gas-phase conversion of the N,N'-dimethylacetamidinate complex Rh(Me-amd)(CO) to RhH(Me-amd)F(CO) by oxidative addition of HF, Me-amd: N,N'-dimethylacetamidinate | ωB97X-D3(BJ) | Hirshfeld charge on Rh in the product: 0.45 e